Calculated properties

| Formula | Symmetry | Method | Formation energy from the elements [eV per atom] |
|---|---|---|---|
| Pt4AsP6N | P1 | DFT-r2SCAN | -0.54 |
| CuSn2 | Fm-3m | rSCAN | 0.11 |
| AgTi5 | P-6m2 | r²SCAN-L | 0.06 |
| ZnLaSn | I4/mmm | SevenNet-0 (machine-learned potential) | -0.55 |
| Ag4S3O3 | P1 | DFT-r2SCAN | 0.12 |
| MgZr2O5 | Cmcm | DFT-PBEsol | -3.28 |
| Ga3Al2P4N | R3m | DFT-PBEsol | -0.35 |
| SrZn5 | P6/mmm | DFT-PBEsol | -0.21 |
| Li3InMn4Sn4 | I4mm | DFT-PBEsol | 0.04 |
| Cs4BeP2 | R-3m | r²SCAN+D3(BJ)-ATM | -0.52 |
| Mo6ZnSi | Pm-3 | PET-MAD-S 1.6 (machine-learned potential) | -0.18 |
| Tl2ZnGeS4 | I-42m | r²SCAN+SOC | -0.57 |
| V2WSi2 | P4/mbm | DFT-PBEsol | -0.44 |
| MgCu4In | F-43m | DFT-PBEsol | -0.12 |
| In4AlAs2Sb3 | Cm | DFT-HSE06 | -0.28 |
| TiMo2Al | F-43m | DFT (LDA) | -0.20 |